DFT results

| formula | system | functional | remark | activation energy including any defect formation (along [-101]) [eV] | activation energy including any defect formation (along [1-21]) [eV] |
|---|---|---|---|---|---|
| Al self-diffusion along the coherent interface of Al(111) with Ti-terminated TiN(111) | near-coincidence 1:1 cell, rotated through 0°, TiN layer under -5.6% and -5.6% in-plane strain | r2SCAN meta-GGA | this method missed its lab check; an idealized interface | 1.52 | 1.52 |